Within r²SCAN, Ti5Ir4Ga (P4/mmm) is found to have an abs(m_spin) on Ti (SOC) of 0.13 μB and a net μ_spin (SOC) of 0.88 μB per formula unit.
double perovskite Ca2FeOsO6 (P21/c) was studied in r2SCAN+U, where its abs(m_spin) on Fe (SOC) equals 3.93 μB, its abs(m_spin) on Os (SOC) equals 1.22 μB and its net μ_spin (SOC) equals 2.09 μB per formula unit.
Within r²SCAN, MgCoSn4 (I4/mcm) is found to have an abs(m_spin) on Co (SOC) of 1.28 μB and a net μ_spin (SOC) of 1.15 μB per formula unit.
Ti3TaCo4 (R-3m) was studied in r²SCAN, where its abs(m_spin) on Co (SOC) equals 1.44 μB and its net μ_spin (SOC) equals 4.57 μB per formula unit.